First-principles data

B in-diffusion saddle point at the (100)-oriented Rh surface, 1.7 × 10¹⁴ B atoms/cm², between the preferred subsurface site in the top 2.15 Å and the preferred site 2.15–4.3 Å deep by rev-vdW-DF2 => z(B) − z(top atoms of clean surface) -2.15 Å, nearest-neighbor B–Rh distance 1.96 Å, Bader effective charge of B 0.42 e